Calculated properties

low-density amorphous structure of InGaZnO₄ at 5.24 grams per cubic centimetre, nearest metal to an H on metal at an O vacancy holding one H (charge +1) by HSE06 on r²SCAN geometries (remark: such values missed their lab check, which had only other elements; a learned potential made the glass; some sites include a lasting rearrangement of the glass) → mean absolute ¹¹⁵In NQCC (C_Q) for 4 sites occupied by In 265 MHz, min abs(C_Q) for ¹¹⁵In over 4 sites where that atom is In 216 MHz, largest absolute ¹¹⁵In quadrupole coupling constant C_Q among 4 sites where the atom is In 333 MHz, 1σ scatter of absolute ¹¹⁵In C_Q values over 4 sites occupied by In 53 MHz